DFT results

crystal, case, functional, mean separation of the defect's sodium atom from 4 neighbouring nitrogen atoms [Å]
wurtzite gallium nitride, "Na_{Ga} defect, -1 charge state, slightly distorted from C3v to Cs", RPBE at r²SCAN's lattice, 2.189